DFT results

Crystal & System & Method & Remark & Result \\
\hline
initially bare tetragonal SrTiO3(001), SrO-ended, after replacing 0.8 O per nm² by S & 1.21 nm² surface cell & r2SCAN+rVV10 & - & q_Ti from Bader analysis before modification, averaged over surface Ti that will bond to 1 added S 2.32 e; mean net atomic charge (Bader) after modification, surface Ti with 1 added S neighbours 2.27 e; mean d(Ti–O) of intact back bonds, pre-modification, surface Ti receiving 1 added S 1.957 Å; mean Ti–O back-bond length after modification, intact back bonds of surface Ti bonded to 1 added S 1.913 Å \\
SiH3CH3 adsorbed on Si-terminated C54-TiSi2(111) precovered with 1.7 C6H6 per nm² & 1.82 nm² cell & r2SCAN+rVV10//rev-vdW-DF2 & the same calculation in rev-vdW-DF2 missed its lab check on clean surfaces; an adsorbed state may be short-lived & adsorption energy (negative values indicate binding) -0.49 eV \\